DFT results

formula  space group  theory  result
Na2GeO3  Cmc21  HSE06  calculated least direct gap 5.16 eV; calculated band gap with spin-orbit coupling 4.92 eV
ScNbNi2Sn2  I-42d  HSE06  calculated least direct gap 0.76 eV